Task: estimate the TPSS result for the (010) face of orthorhombic Ca2PF in Pmmn, no. 59 (t_film = 10.6 Å) (remark: doubtful: it includes the strain energy of another functional's geometry).
Answer: surface energy per unit area 0.80 J/m2

Q: What does r²SCAN give for the (100) face of orthorhombic SrAgZn2In intermetallic in Imm2, no. 44 (t_film = 8.7 Å)?
A: The surface energy per unit area is 0.79 J/m2.